{"compound": "monoclinic Fe4Ge3La4Si5", "space_group": "#8", "method": "HISS", "near-Fermi-level density of states (DOS, window half-width ≈ 0.4 eV) [states/eV per atom]": 0.333}
{"compound": "tetragonal MoNb14Rh", "space_group": "#123", "system": "niobium-site tantalum (Ta_Nb) (site 1 of 5), sublattice concentration 1/28", "method": "DFT-PBEsol", "near-Fermi-level density of states (DOS, window half-width ≈ 0.4 eV) [states/eV per atom]": 1.016}
{"compound": "Ti10Ga3As3", "space_group": "P-62m", "system": "Hf substituting for Ti (next to 2 As, 3 Ga and 10 Ti), 1 in 20", "method": "DFT-HSE06", "near-Fermi-level density of states (DOS, window half-width ≈ 0.4 eV) [states/eV per atom]": 0.438}
{"compound": "tetragonal MoRuTaV", "space_group": "#99", "system": "neutral vacancy on the vanadium sublattice (v_V), 32-site supercell", "method": "DFT-r2SCAN", "near-Fermi-level density of states (DOS, window half-width ≈ 0.4 eV) [states/eV per atom]": 0.593}
{"compound": "trigonal Nb6S3Se2Si3Te", "space_group": "#157", "method": "rev-vdW-DF2", "near-Fermi-level density of states (DOS, window half-width ≈ 0.4 eV) [states/eV per atom]": 0.446, "energy of mixing ΔE_mix (reference states: Nb2SiSTe and Nb2SiSSe, both in space group P3m1) [meV/atom]": 0.062}
{"compound": "AgCu8Sn3", "space_group": "C2", "method": "r²SCAN+rVV10+SOC", "remark": "doubtful", "near-Fermi-level density of states (DOS, window half-width ≈ 0.4 eV) [states/eV per atom]": 0.240}
{"compound": "WMn2", "space_group": "P63/mmc", "system": "Fe substituting for Mn (site 1 of 2), 1 in 24", "method": "DFT-PBEsol", "near-Fermi-level density of states (DOS, window half-width ≈ 0.4 eV) [states/eV per atom]": 1.219}
{"compound": "triclinic BaBiO3", "space_group": "#2", "system": "bismuth-site selenium (Se_Bi) (site 2 of 2), sublattice concentration 1/6", "method": "HSE03", "remark": "doubtful: the cell isn't fully relaxed", "near-Fermi-level density of states (DOS, window half-width ≈ 0.4 eV) [states/eV per atom]": 0.063}
{"compound": "Cu3AsSe4", "space_group": "Pmn21", "method": "DFT (LDA)", "near-Fermi-level density of states (DOS, window half-width ≈ 0.4 eV) [states/eV per atom]": 0.368}
{"compound": "monoclinic Ag7Cu2", "space_group": "#12", "system": "neutral vacancy on the silver sublattice (V_Ag) (site 4 of 4), 27-site supercell", "method": "DFT-PBEsol", "near-Fermi-level density of states (DOS, window half-width ≈ 0.4 eV) [states/eV per atom]": 0.265}
{"compound": "cubic Al2Pd", "space_group": "#225", "system": "palladium-site antimony (Sb_Pd), sublattice concentration 1/16", "method": "DFT-r2SCAN", "remark": "doubtful", "near-Fermi-level density of states (DOS, window half-width ≈ 0.4 eV) [states/eV per atom]": 0.329}
{"compound": "hexagonal GaLaPd", "space_group": "#187", "system": "gallium-site indium (In_Ga), sublattice concentration 1/12", "method": "DFT-PBEsol", "near-Fermi-level density of states (DOS, window half-width ≈ 0.4 eV) [states/eV per atom]": 0.747}
{"compound": "tetragonal B2Fe5Si", "space_group": "#140", "method": "r²SCAN+rVV10", "near-Fermi-level density of states (DOS, window half-width ≈ 0.4 eV) [states/eV per atom]": 0.537, "DOS spin polarization near EF [%]": -41.63, "maximum local spin moment [Bohr magnetons]": 2.593}
{"compound": "trigonal B6TaTi2", "space_group": "#162", "system": "neutral vacancy on the titanium sublattice (V_Ti), 54-site supercell", "method": "rMS-RPBEl", "near-Fermi-level density of states (DOS, window half-width ≈ 0.4 eV) [states/eV per atom]": 0.179}
{"compound": "tetragonal AlY2Zn", "space_group": "#123", "system": "neutral yttrium antisite on the aluminum site (Y_Al), 32-site supercell", "method": "DFT-HSE06", "near-Fermi-level density of states (DOS, window half-width ≈ 0.4 eV) [states/eV per atom]": 0.604}
{"compound": "NbMoS3Se", "space_group": "P1", "method": "rev-vdW-DF2", "near-Fermi-level density of states (DOS, window half-width ≈ 0.4 eV) [states/eV per atom]": 0.538}